According to r2SCAN+rVV10, SiH3F (P2_1/c, No. 14) has a principal EFG component Vzz at the Si site of 7.90 ×10²¹ V/m², a ηQ(Si) of 0.07, a principal EFG component Vzz at the F site of 11.6 ×10²¹ V/m² and a ηQ(F) of 0.05.
At the DFT-HSE06 level, Rb2GeO2Se (C2/m, No. 12) shows a computed minimum direct energy gap of 3.71 eV and a bandgap calculated with spin–orbit coupling (SOC) of 3.68 eV.
At the r2SCAN+U+rVV10 level, Rb2WI2Cl4 (I4/mmm) shows an electron mass m* in the basal (ab) plane of 1.8 mₑ.
At the r2SCAN+rVV10 level, PtMnSe4 (C2/m, No. 12) shows a magnitude of the Mn spin magnetic moment with spin-orbit coupling of 3.30 Bohr magnetons.
At the r2SCAN+rVV10 level, La2YScO (P4/mmm) shows a L* value of 81, an a* coordinate in CIELAB color space of 1, a b* value of 1 and a chroma (C*ab) of 2.
According to DFT-r2SCAN, Al2Pd9Sb (P4/mmm, No. 123) has an electronic density of states at the Fermi level N(EF) of 0.63 per eV per atom.
According to r2SCAN+rVV10, Pb9O4Br10 (P4/n) has a Pb 6s orbital occupancy per atom of 1.9, a centre of gravity of the occupied Pb 6s states with respect to the top of the valence band of -5.89 eV, a Pb 6p orbital occupancy per atom of 1.1, a centre of gravity of the occupied Pb 6p states with respect to the top of the valence band of -2.29 eV, an O 2p orbital occupancy per atom of 4.9 and a centre of gravity of the occupied O 2p states with respect to the top of the valence band of -2.04 eV.
According to r2SCAN+rVV10 shifted to the HSE06 gap, C14H2F10N2 (P21/c) has a photon energy at which the direct absorption coefficient reaches 1 μm⁻¹ of 3.34 eV, a computed blueshift of the absorption onset from the bandgap of 0.05 eV, a photon energy at which the direct absorption coefficient reaches 10 μm⁻¹ of 3.38 eV, a direct contribution to the absorption coefficient at 589 nm of 0.00 per μm and a theoretical maximum power conversion efficiency of a 0.5 μm thick solar cell from direct absorption of 2.0 %.
At the DFT-r2SCAN level, SnZr3B (Cmcm, No. 63) shows an optical reflectivity R at 450 nm of 45 %, an optical reflectivity R at 550 nm of 45 %, an optical reflectivity R at 633 nm of 47 % and an optical reflectivity R at 650 nm of 47 %.
According to DFT-r2SCAN, Ga4Cu3PtY2 (P-4m2, No. 115) has an unscreened Drude plasma energy of 5.29 eV, an unscreened plasma energy (minimum over polarisation directions) of 4.20 eV, a lowest plasmon energy ħω_pl of 14.10 eV, a −ε1/ε2 at 633 nm of 0.88, a total solar absorptance of an opaque surface of 34 % and a visible light transmission (VLT) through a 10 nm film of 39 %.
According to DFT-r2SCAN, Tl2Pb2Ge2O7 (P-3m1) has a conduction-band effective mass of 0.49 mₑ.
At the DFT-r2SCAN level, Al3AuCa2 (P6_3/mmc, No. 194) shows a bulk modulus B of 72 GPa.